Er3CuSnS7 (P63), nitrogen on the sulfur site, 2b position, fractional coordinates 1/3, 2/3, 0.82 by r2SCAN with HSE06 band edges (remark: further charges may be stable) -> zero-phonon transition energy for electron capture by the q = 0 defect 1.66 eV, structural relaxation energy after a defect of charge 0 captures an electron 0.40 eV, mean phonon energy E_ph for capture of an electron by the 0 charge state 24 meV, S (Huang–Rhys, lower bound) for e⁻ capture at q = 0 16.6, classical electron capture barrier for charge state 0 0.98 eV, peak photon energy emitted if electron capture by the 0 charge state is radiative 1.26 eV
rhombohedral BaTiO3, chromium in an interstitial position by DD-RSH-CAM -> zero-phonon transition energy for electron capture by the q = +3 defect 3.14 eV, structural relaxation energy after a defect of charge +3 captures an electron 1.02 eV, mean phonon energy E_ph for capture of an electron by the +3 charge state 80 meV, S (Huang–Rhys, lower bound) for e⁻ capture at q = +3 12.9, classical electron capture barrier for charge state +3 1.10 eV, peak photon energy emitted if electron capture by the +3 charge state is radiative 2.12 eV